Calculated properties

compound & space group & case & theory & remark & A(¹¹B) principal value (smallest in magnitude) [MHz] & principal ¹¹B hyperfine coupling constant with the second-largest absolute value [MHz] & largest-magnitude principal value of A(¹¹B) [MHz] & core contribution to A_iso(¹¹B) [MHz] \\
\hline
c-BN & - & antisite N on the B sublattice (N_B), charge +1, spin 1/2, about C3v symmetry, nucleus: B with 4 N at 1.55 to 1.57 Å, 2.8 Å from the atom with the most spin, mean of 3 alike & DFT-HSE06 & in a test radical the isotropic part was over 25% off the all-electron value & -0.57 & -0.80 & 1.77 & 0.09 \\
3C-SiC & F-43m & B-vacancy pair (B_Si–V_Si), 3C polytype, charge -1, spin 1, about Cs symmetry, nucleus: B with 4 C at 1.66 to 1.79 Å, part of the defect, 4.96 Å from the atom with the most spin & DFT-HSE06 & the ground state is unsure; may be spin-contaminated; in a test radical the isotropic part was over 25% off the all-electron value & 5.92 & 7.54 & 8.20 & -0.84 \\